Simulation summary

According to r²SCAN, decohesion between adjacent (0001) planes in Zr (space group P6₃/mmc, No. 194) (cleaved between atomic layers spaced 2.58 Å apart) has a density of broken bonds of 32.9 per nm² and a longitudinal elastic stiffness along the plane's normal of 168 GPa.
At the r²SCAN level, decohesion between adjacent (111) planes in Ir-Al compound IrAl (space group Pm3̄m, No. 221) (cleaved between atomic layers 0.86 Å apart, one surface Al-terminated and the other Ir-terminated) shows a density of broken bonds of 77.4 per nm² and a longitudinal elastic stiffness along the plane's normal of 439 GPa.
At the r²SCAN level, cleavage on the (10-10) plane of BN (space group P63mc) (wurtzite structure, cut between atomic planes 1.47 Å apart, with B and N outermost on both sides) shows a density of broken bonds of 18.7 per nm² and a longitudinal elastic stiffness along the plane's normal of 973 GPa.
At the r²SCAN level, decohesion between adjacent (111) planes in hafnium carbide (HfC) (space group Fm3̄m, No. 225) (cleaved between atomic layers 1.34 Å apart, one surface Hf-terminated and the other C-terminated) shows a density of broken bonds of 32.2 per nm² and a longitudinal elastic stiffness along the plane's normal of 502 GPa.